Computed values

[mBEEF] hexagonal Nb₂CuAl₃ (101̄0) surface in No. 194, 13.3 Å film: work function = 4.3 eV
[PBEsol] tetragonal ZrPd₅In₄ (101) surface in No. 123, 13.0 Å film: work function = 4.4 eV